Simulation summary

Q: What does r²SCAN+rVV10 give for ReH₇C₂O₅ (P1̄, no. 2)?
A: The avg. Bader vol. (Re) is 9.5 Å3, the avg. Bader vol. (H) is 5.1 Å3, the avg. Bader vol. (C) is 8.9 Å3 and the avg. Bader vol. (O) is 14.0 Å3.

Task: estimate the r²SCAN result for Ag₄TeO₅ (C2/c, no. 15).
Answer: splitting of the top two valence bands 0.00 eV

Q: What does r²SCAN+U give for AgMn(PO4)2 (P-1)?
A: The incompressibility is 33 GPa.

Q: What does r²SCAN give for vanadium sesquisulfide (P1̄, no. 2)?
A: The C11 is 145 GPa, the C12 is 36.6 GPa, the C13 is 43.8 GPa, the C22 is 131 GPa, the C23 is 40.9 GPa and the C33 is 139 GPa.

Task: estimate the r²SCAN+rVV10 result for C4H17N2O12P3Zn2 (Pc).
Answer: electron effective mass m* 0.94 m_0

Task: estimate the r²SCAN result for intermetallic Sc₃IrZn (Cmcm, no. 63).
Answer: ΔHf -0.62 eV atom⁻¹

Q: What does r²SCAN give for FrCuF₃ (francium copper fluoride) (P4/mbm, no. 127)?
A: The formation energy relative to the convex hull is 10 meV/atom, the density is 6.52 g/cm3 and the SOC-corrected formation energy is -2.299 eV atom⁻¹.

Q: What does HSE06 give for PdB2O4 (I-42d)?
A: The calculated direct band gap is 2.99 eV and the bandgap calculated with spin–orbit coupling (SOC) is 2.91 eV.

Q: What does r²SCAN+rVV10 give for platinum tetrafluoride (P2/c, no. 13)?
A: The electron DOS mass mde is 11 m_0, the effective density of states at the conduction band edge at 300 K is 8.8e+20 cm^-3, the gap to the next-higher conduction band is 0.31 eV, the hole eff. mass is 5.6 m_0, the mdh* is 8.0 m_0 and the effective density of states for holes at T = 300 K is 5.7e+20 cm^-3.

Task: estimate the r²SCAN result for TlAu(IO₃)₄ (C2, no. 5).
Answer: number of electrons in occupied 5p states per I atom 2.3, centre of gravity of the occupied I 5p states with respect to the top of the valence band -5.22 eV, number of electrons in occupied 2p states per O atom 4.9 and centre of gravity of the occupied O 2p states with respect to the top of the valence band -2.63 eV

Q: What does r²SCAN+rVV10 give for CsNaIn₂I₄ (cesium sodium indium iodide) (P2/m, no. 10)?
A: The centre of gravity of the occupied I 5p states with respect to the top of the valence band is -2.18 eV.

Q: What does r²SCAN give for K₂MgOs₃O₁₂ (potassium magnesium osmium oxide) (R3̄m, no. 166)?
A: The magnetisation μ0M is 0.001 T and the spin polarization P at the Fermi energy is -32 %.